Computed values

Q: What does r2SCAN give for B on C's site next to Si on C's site in 4H-SiC in P63mc (4H polytype, charge +1, on the C site with 4 Si at 1.89 Å) (remark: such values missed their lab check)?
A: The initial-state shift in C 1s core-electron binding energy (ΔCEBE) from its perfect-crystal value, for a single atom 4.5 Å from the defect center is 0.61 eV and the initial-state shift in C 1s core-electron binding energy (ΔCEBE) from its perfect-crystal value, for a single atom 4.6 Å from the defect center is 0.66 eV.

Task: estimate the r2SCAN+rVV10//rev-vdW-DF2 result for Si₃H₈* dissociation to SiH₃SiHSiH₃* + H* on the (110) face of Si-terminated Mo₃Si carrying 3.0 CO per nm² (slab area 1.35 × 10⁻¹⁴ cm² per cell) (remark: not checked against measurements; it may split as it lands; an adsorbate has partly split).
Answer: ΔE_rxn (species adsorbed separately) -0.31 eV

Q: What does r2SCAN give for vacancy-compensated Lu-doped HfO₂ in the antipolar Pbca structure, 6.25% Lu on cation sites, 1.56% V_O on O sites (in-plane cell vectors of the polar phase's (111) plane scaled by -2% biaxial strain, own orientation of lowest energy, one special quasi-random Hf₃₀Lu₂O₆₃ cell) (remark: not checked against measurements)?
A: The total energy relative to the ferroelectric orthorhombic (Pca2_1) film is -13.9 meV per formula unit.

Task: estimate the rev-vdW-DF2 result for an ordered monolayer of the alkyne C20H38 (R-C≡CH → RCC* + ½ H2, R = octadecyl) on bare Ir(111) (5.24 molecules per nm², 1 per cell) (remark: not checked against measurements; a thicker slab probably binds a little more strongly).
Answer: reaction energy per molecule relative to the uncoated surface and gas-phase molecules (negative = favorable) -2.85 eV and area-normalized reaction energy with respect to the uncoated substrate and the vapor (negative values favorable) -14.9 eV/nm²